Calculated properties

Within HSE06-D3(BJ)//r2SCAN+rVV10 with a CCSD(T) cluster correction, the etch step (*Ge)SiH3 + H2O(g) → *GeH + SiH3(OH)(g) (H2O breaking the last Si-Ge back bond) on Ge(111), with one H on each top Ge atom (1.25 nm² cell) (remark: not checked against measurements) is found to have an initial-state adsorption energy E_ad (negative for binding) of -0.10 eV, a reaction energy from separated reactants to separated products of -0.33 eV, a ΔE_rxn from isolated reactants to adsorbed products (before desorption) of -0.57 eV and a desorption energy of the gas-phase product of 0.25 eV.

The reaction O-AlEt2* + OH → O-AlEt(OH)* + Et (ligand's substitution by a radical; following O-H* + AlEt3 → O-AlEt2* + C2H6; the grafted Al is bonded to one O and one OH of the surface) on α-cristobalite SiO2(101) with 4.9 single silanols per nm² (1.63 nm² cell) was studied in HSE06-D3(BJ)//r2SCAN+rVV10 (remark: not checked against measurements; the surface has already gained unpaired spins), where its pre-reaction adsorption energy, negative when bound equals -2.61 eV.

Within r2SCAN+rVV10, the reaction GeH4(g) + H* → GeH3* + H2(g) (exchange with a surface group; the molecule's H atom bonds to the surface group's H atom, and the rest of the molecule stays on the surface) at a surface In atom on H-covered InN(0001) (H on three top atoms in four, 1.30 nm² cell) (remark: not checked against measurements) is found to have a pre-reaction adsorption energy, negative when bound of -0.55 eV, a reaction energy from separated reactants to separated products of -0.47 eV, an energy of reaction from isolated reactants to adsorbed products, before any product desorbs of -0.64 eV and an E_des of the gaseous product of 0.17 eV.

Within rev-vdW-DF2//r2SCAN+rVV10, the reaction SiH2Cl2(g) + H* → SiH2Cl* + HCl(g) (exchange with a surface group; the two bonds swap partners) at a surface Si atom on 3C-SiC(001)-2×1:H (cell cross-section 1.52 nm² parallel to the surface) (remark: not checked against measurements) is found to have a pre-reaction adsorption energy, negative when bound of -0.29 eV, a reaction energy from separated reactants to separated products of 0.76 eV, an energy of reaction from isolated reactants to adsorbed products, before any product desorbs of 0.69 eV and an E_des of the gaseous product of 0.07 eV.

The reaction N-H* + SiMe2Cl2 → N-SiMe2Cl* + HCl (first ligand exchange) on β-Si3N4(0001) surface with 6.0 NH2/nm² and 6.0 NH/nm² (calculated in a cell of 1.50 square nanometers) was studied in HSE06-D3(BJ)//r2SCAN+rVV10 with a CCSD(T) cluster correction (remark: not checked against measurements), where its reactant E_ad (negative for exothermic adsorption) equals -0.50 eV.

The etch step CF4(g) → CF3 (on 1 Al and 1 O) + F (on 1 Al) (CF4 breaking its C-F bond) on adsorbate-free amorphous Al2O3 (computational cell spanning 1.11 nm² in the surface plane) was studied in HSE06-D3(BJ)//r2SCAN+rVV10 (remark: not checked against measurements; one patch of a glass that a learned potential made), where its initial-state adsorption energy E_ad (negative for binding) equals -0.21 eV and its ΔE (separated reactants → product) equals -2.32 eV.

The etch step *GaBr2 + HBr(g) → *GaBr2-Br + H (on 1 O) (HBr splitting its H-Br bond; once the site has reacted with 2 HBr) on bare β-Ga2O3(010) (1.37 nm² cell) was studied in HSE06-D3(BJ)//r2SCAN+rVV10 (remark: not checked against measurements; the surface is metastable, as it has a lower form), where its initial-state adsorption energy E_ad (negative for binding) equals -0.41 eV.

Within RPBE//r2SCAN+rVV10, the etch step CH3Cl(g) → CH3 (on 1 Au) + Cl (on 3 Au) (CH3Cl breaking its C-Cl bond) on adsorbate-free Au(111) (simulation cell with a 1.16 nm² cross-section parallel to the surface) (remark: not checked against measurements) is found to have a binding energy of the reactant on the surface before reaction (negative if bound) of 0.22 eV and a ΔE_rxn (separated reactants → product) of 0.75 eV.

Within HSE06-D3(BJ)//r2SCAN+rVV10, the reaction O-H* + In(acac)3 → O-In(acac)2* + Hacac (first ligand exchange) on hydroxylated rutile SnO2(110) with 4.7 on-top OH and 4.7 bridging OH per square nanometre (cell cross-section 1.29 nm² parallel to the surface) (remark: not checked against measurements; sensitive to the slab's thickness) is found to have a pre-reaction adsorption energy, negative when bound of -1.57 eV, a reaction energy from separated reactants to separated products of -0.76 eV, an energy of reaction from isolated reactants to isolated products, at the best site identified of -1.04 eV, an energy of reaction from isolated reactants to adsorbed products, before any product desorbs of -1.47 eV and an E_des of the gaseous product of 0.71 eV.

The reaction H2O → OH* + H* (dissociative adsorption) on adsorbate-free Al(111) (cell cross-section 1.10 nm² parallel to the surface) was studied in rev-vdW-DF2//r2SCAN+rVV10 (remark: not checked against measurements), where its pre-reaction adsorption energy, negative when bound equals -0.37 eV, its reaction energy ΔE, separated reactants → product equals -0.60 eV and its ΔE_rxn from the separated reactants to the product, at the most favourable site found equals -0.93 eV.

Within HSE06-D3(BJ)//r2SCAN+rVV10, the reaction Zn(CH3)2(g) → ZnCH3* + CH3* (dissociative adsorption; ZnCH3 goes to the As atom and CH3 to the Ga atom) at two bonded surface atoms (bare Ga and bare As) on clean (111)A surface of GaAs with 2×2 reconstruction (cell cross-section 1.66 nm² parallel to the surface) (remark: not checked against measurements) is found to have a pre-reaction adsorption energy, negative when bound of -0.59 eV and a reaction energy ΔE, separated reactants → product of -1.87 eV.

Within HSE06-D3(BJ)//r2SCAN+rVV10 with a ωB97M-V cluster correction, the reaction Si-H* + Ti(C5Me5)(OMe)3 → Si-Ti(C5Me5)(OMe)2* + MeOH (ligand exchange on a hydrogen-ended surface) on Si(100)-2×1 fully terminated by H–Si–Si–H dimers (calculated in a cell of 1.18 square nanometers) (remark: not checked against measurements) is found to have a reactant E_ad (negative for exothermic adsorption) of -0.86 eV, a reaction energy from separated reactants to separated products of 0.45 eV, an E(adsorbed products before desorption) − E(separated reactants) of 0.34 eV and a desorption energy E_des of the gaseous product of 0.11 eV.

The reaction CH3(g) + H* → CH4(g) (abstraction by a radical) at a surface C atom on H-saturated diamond(110) (cell cross-section 1.07 nm² parallel to the surface) was studied in rev-vdW-DF2//r2SCAN+rVV10 (remark: not checked against measurements), where its pre-reaction adsorption energy, negative when bound equals -0.15 eV, its reaction energy from separated reactants to separated products equals -0.55 eV, its energy of reaction from isolated reactants to adsorbed products, before any product desorbs equals -0.70 eV and its E_des of the gaseous product equals 0.15 eV.

The etch step *ZnCl + HCl(g) → *ZnCl-Cl + H (on 1 S) (HCl splitting its H-Cl bond; once the site has reacted with 1 HCl) on clean zb ZnS(110) slab (simulation cell with a 1.22 nm² cross-section parallel to the surface) was studied in r2SCAN+rVV10 (remark: not checked against measurements), where its binding energy of the reactant on the surface before reaction (negative if bound) equals -0.68 eV and its ΔE_rxn (separated reactants → product) equals -0.34 eV.

Within rev-vdW-DF2//r2SCAN+rVV10, the ligand transfer F* + HCl → Cl* + HF, which hands Cl to a top Y atom (originally bonded to 8 F) on YF3(010) facet (simulation cell with a 1.66 nm² cross-section parallel to the surface) (remark: not checked against measurements) is found to have a binding energy of the reactant on the surface before reaction (negative if bound) of -0.41 eV, a reaction energy from the separated reactants to the separated products of 0.16 eV, an energy of reaction from the isolated reactants to the adsorbed products, without desorption of -0.19 eV and a desorption energy (E_des) of the gas-phase product of 0.36 eV.

Within r2SCAN+rVV10, the reaction SiCl4 → SiCl3* + Cl* (dissociative adsorption) on adsorbate-free Rh(111) (cell cross-section 0.99 nm² parallel to the surface) (remark: not checked against measurements; r2SCAN+rVV10's magnetism here may be an artefact) is found to have a pre-reaction adsorption energy, negative when bound of -0.78 eV, a reaction energy ΔE, separated reactants → product of -2.64 eV and a ΔE_rxn from the separated reactants to the product, at the most favourable site found of -2.78 eV.

Within rev-vdW-DF2//r2SCAN+rVV10, the reaction O-H* + ZnMe2 → O-ZnMe* + CH4 (first ligand exchange) on hydroxylated m-HfO2(-111) with 2.3 terminal and 2.3 bridging OH per nm² (calculated in a cell of 1.31 square nanometers) (remark: not checked against measurements; includes a rearrangement of the surface; the reference surface relaxed to a lower form) is found to have a reactant E_ad (negative for exothermic adsorption) of -0.90 eV.

The etch step (*NH)(*O)SiF2 + HF(g) → (*NH)SiF3 + *OH (HF breaking the Si-O back bond, with a neighbouring group of the surface as the proton's relay; once the site has reacted with 1 HF) on Si2N2O (amorphous, surface groups per nm²: 1.7 NH2, 3.4 OH, 3.4 NH) (at the Si initially bonded to F at 1.58 and 1.60 Å, O at 1.62 Å and N at 1.68 Å, breaking its 1.62 Å bond, 1.18 nm² cell) was studied in r2SCAN+rVV10 (remark: not checked against measurements; one patch of a glass that a learned potential made; one site of one small amorphous model; the surface is metastable, as it has a lower form), where its initial-state adsorption energy E_ad (negative for binding) equals -1.03 eV and its reaction energy ΔE at the best site identified (product minus isolated reactants) equals -0.74 eV.

The reaction Cl(g) + H* → HCl(g) (abstraction by a radical) at a surface C atom on SiC (4H polytype, (000-1) face, H-covered) (calculated in a cell of 0.98 square nanometers) was studied in RPBE//r2SCAN+rVV10 (remark: not checked against measurements; a state is metallic, and so sensitive to the k-mesh; the surface has already gained unpaired spins), where its reactant E_ad (negative for exothermic adsorption) equals -0.97 eV.

Within rev-vdW-DF2//r2SCAN+rVV10, the ligand transfer Cl* + Hhfac → hfac* + HCl, which hands hfac to a top La atom (originally bonded to 8 Cl) on LaCl3(10-10) facet (simulation cell with a 1.96 nm² cross-section parallel to the surface) (remark: not checked against measurements) is found to have a binding energy of the reactant on the surface before reaction (negative if bound) of -0.80 eV, a reaction energy from the separated reactants to the separated products of -0.13 eV, an energy of reaction from the isolated reactants to the adsorbed products, without desorption of -0.36 eV and a desorption energy (E_des) of the gas-phase product of 0.23 eV.

The etch step (*Ge)2(*GeH)Si(OH) + HF(g) → (*Ge)(*GeH)SiF(OH) + *GeH (HF breaking the Si-Ge back bond) on Si0.5Ge0.5(100) with coadsorbed OH (on every dimer Si) and H (on every dimer Ge) in an alternating-side pattern along the row (central Si with r(Si–O) = 1.66 Å and r(Si–Ge) = 2.38, 2.39, 2.46 Å before reaction, scissile bond 2.38 Å, A_cell = 1.22 nm²) was studied in HSE06-D3(BJ)//r2SCAN+rVV10 (remark: not checked against measurements; one random arrangement of the alloy), where its initial-state adsorption energy E_ad (negative for binding) equals -0.64 eV, its ΔE (separated reactants → product) equals -0.52 eV and its reaction energy ΔE at the best site identified (product minus isolated reactants) equals -0.68 eV.

Within ωB97M-V//r2SCAN+rVV10, the ligand transfer F* + Al(CH3)3 → CH3* + AlF(CH3)2, which hands CH3 to a top Sc atom (originally bonded to 5 F; already with 1 CH3 in place of as many F) on fivefold site of ScF3(100) (simulation cell with a 1.62 nm² cross-section parallel to the surface) (remark: not checked against measurements) is found to have a binding energy of the reactant on the surface before reaction (negative if bound) of -1.88 eV, a reaction energy from the separated reactants to the separated products of 1.42 eV, an energy of reaction from the isolated reactants to the adsorbed products, without desorption of -0.76 eV and a desorption energy (E_des) of the gas-phase product of 2.18 eV.

Within r2SCAN+rVV10, the reaction In(CH3)3(g) → In(CH3)2* + CH3* (dissociative adsorption; In(CH3)2 goes to the P atom and CH3 to the In atom) at two bonded surface atoms (bare In and bare P) on clean InP(110) (1.47 nm² cell) (remark: not checked against measurements) is found to have a reactant E_ad (negative for exothermic adsorption) of -1.41 eV.

The etch step NF3(g) → F (on 1 Ga) + NF2 (on 1 Sb) (NF3 breaking its N-F bond) on clean GaSb(110) surface (computational cell spanning 1.58 nm² in the surface plane) was studied in r2SCAN+rVV10 (remark: not checked against measurements), where its initial-state adsorption energy E_ad (negative for binding) equals -0.19 eV and its ΔE (separated reactants → product) equals -2.13 eV.